Computed values

Crystal; Case; Functional; Remark; Shortest bond length W-W [Å]; Longest bond length W-W [Å]; Bond length W-Si (to the adsorbate) [Å]
bare W(110); "surface W atom (bonded to 10 W, and to 2 Si of the adsorbate; 0.1 Å above the adsorbate-free surface's top heavy atom) beside reacted Si2H6 (split into 2 × SiH3 (on W)), coverage 0.88 per nm²"; r2SCAN+rVV10; other products may be lower; 2.76; 3.19; 2.54